Simulation summary

Task: estimate the DFT (r2SCAN) result for rhombohedral RhPd₂AgIn₄ (R3̄m).
Answer: average Bader charge of Rh -0.75 e, average Bader charge of Pd -0.63 e, average Bader charge of Ag -0.27 e and average Bader charge of In 0.57 e